Simulation summary

[PBEsol ΔSCF on r2SCAN geometries] diamond cubic silicon, Se_Si–Sn_Si complex, charge 0, atom: Si with 3 Si at 2.32 to 2.34 Å and 1 Se at 2.53 Å, 2.5 Å from the defect (remark: such values missed their lab check; one k-point can split like atoms by about 0.3 eV; the frozen core may make Si's shifts 10 to 20% too large; less sure, as charge may have moved towards the hole): EB(Si 2p) − EB(Si 2p, perfect crystal) = 0.03 eV
[HSE06 ΔSCF] 4H-SiC(112̄0)/SiO₂ interface structure, Si atom (bonded to 4 C at 1.70 to 1.89 Å; bonded to the added C; 5.0 Å into the 4H-SiC from the interface) at interstitial C (charge -2; 6.5 Å into the 4H-SiC from the interface) in a stack (remark: atoms' shifts narrowly missed their lab check; one small model of the interface; the frozen core made Si's shifts 12% too large in test molecules): Si 2p core-level shift (CLS) referenced to the average binding energy inside the 4H-SiC with the defect absent = -2.09 eV
[HSE06 ΔSCF] SiO₂/Si(110), Si atom (bonded to 4 Si at 2.34 to 2.35 Å; 2.6 Å from the defect's centre; 6.5 Å into the Si from the interface) at interstitial H (charge -1; 8.2 Å into the Si from the interface) in a stack (remark: atoms' shifts narrowly missed their lab check; one small model of the interface; the frozen core made Si's shifts 12% too large in test molecules): ΔEB(Si 2p) referenced to the mean EB inside the Si without the defect = -0.53 eV